Calculated properties

| Crystal | Symmetry | System | Functional | Remark | Result |
|---|---|---|---|---|---|
| Sr2CoNbO6 (strontium cobalt niobium oxide) | Fm-3m | S(O) center, 1 in 24 | r2SCAN | - | avg. dopant–NN distance (2 neighbors) 2.188 Å; change in average atomic volume 3.276 % |
| Cd2As3I | C2/c | Se(I) center, 16.7% Se | r2SCAN | doubtful: the cells may differ in a second way, such as a distortion that only some of them made, so their differences needn't come from the stated change | avg. dopant–NN distance (2 neighbors) 2.705 Å |
| lead scandium tantalate | Pmm2 | Cl(O) center (site 3 of 5), 16.7% Cl | r2SCAN | - | avg. dopant–NN distance (2 neighbors) 2.855 Å; change in average atomic volume 24.22 % |
| Ba2HfFeO6 (barium hafnium iron oxide) | Fm-3m | Cl(O) center, 1 in 18 | PBEsol | - | avg. dopant–NN distance (2 neighbors) 2.455 Å; change in average atomic volume 9.074 % |
| Sn6SiO8 | I-4m2 | Re substituting for Sn, 1 in 12 | r2SCAN | doubtful: two programs disagree under PBEsol | avg. dopant–NN distance (2 neighbors) 1.913 Å |
| K-Na-Au-Bi compound K3NaAu2Bi2 | Pm | Zn(Au) center, 1 in 8 | r2SCAN | doubtful: the result may have an error that comes from the set-up or the analysis | avg. dopant–NN distance (2 neighbors) 2.627 Å |
| BaBi2O6 (barium bismuth oxide) | P-31m | P(O) center, 1 in 18 | r2SCAN | - | avg. dopant–NN distance (2 neighbors) 2.156 Å; change in average atomic volume 6.297 % |
| cubic perovskite cesium strontium fluoride | - | S(F) center, 1 in 21 | HSE06 | - | avg. dopant–NN distance (2 neighbors) 2.901 Å; change in average atomic volume 3.353 % |